Computed values

r2SCAN+U gives LiCo5F12 (Cmmm) an enthalpy of formation of -2.40 eV atom⁻¹.
r²SCAN gives DyHoK$_{2}$O$_{4}$ (P2/m) an enthalpy of formation of -3.05 eV atom⁻¹.
r2SCAN+rVV10 gives BeRb$_{2}$Te$_{2}$ (Ibam) an enthalpy of formation of -0.97 eV atom⁻¹.
r2SCAN+U gives F$_{6}$FeMgSn (C2) an enthalpy of formation of -2.87 eV atom⁻¹.
r²SCAN predicts that AlAuLiY (F$\bar{4}$3m) has an enthalpy of formation of -0.67 eV atom⁻¹.
r²SCAN gives B$_{4}$Co$_{2}$V (Immm) an enthalpy of formation of -0.51 eV atom⁻¹.
r²SCAN predicts that In$_{2}$Mg$_{6}$Pt (P$\bar{6}$2m) has an enthalpy of formation of -0.35 eV atom⁻¹.
r2SCAN+U gives BaLa$_{3}$Mn$_{4}$O$_{12}$ (Im$\bar{3}$m) an enthalpy of formation of -2.89 eV atom⁻¹.
r²SCAN gives Mn$_{2}$NbNi$_{9}$ (P4/mmm) an enthalpy of formation of -0.21 eV atom⁻¹.
r²SCAN gives Nb$_{2}$PdPt$_{9}$ (P4/mmm) an enthalpy of formation of -0.53 eV atom⁻¹.
r2SCAN+rVV10 gives CdFr$_{2}$Rb$_{2}$Sb$_{2}$ (R$\bar{3}$m) an enthalpy of formation of -0.51 eV atom⁻¹.
r²SCAN predicts that TaPd8Au2 (C2/m) has an enthalpy of formation of -0.29 eV atom⁻¹.